With transition-state theory on PBEsol with r2SCAN+rVV10's prefactor, we obtain for an isolated Bi adatom at the B-type step (triangular microfacet) on Cu(111) (remark: the same calculation in r2SCAN+rVV10 missed its lab check on barriers) a hop-over (roll-over) step-descent rate per path at 25 °C of 7.8 s⁻¹, a hop-over (roll-over) step-descent rate per path at 100 °C of 1200 s⁻¹, a hop-over (roll-over) step-descent rate per path at 250 °C of 390000 s⁻¹ and a hop-over (roll-over) step-descent rate per path at 400 °C of 9.4e+06 s⁻¹.